DFT results

B migration along the Si⁰-Si³⁺-O path at a rough Si(001)/SiO2 interface (entry 61, Si-Si bond length 2.32 Å, Si-O-Si angle 171°) was studied in PET-MAD (a learned potential), where its energy change in the hop equals -0.593 eV and its migration barrier equals 0.855 eV.